Within HSE06+D3, TaNbI6Br2 (space group C2) (+1.5% uniaxial strain along [010], other dimensions held) (remark: doubtful) is found to have a directionally averaged hole effective mass (harmonic mean) of 0.807 m0.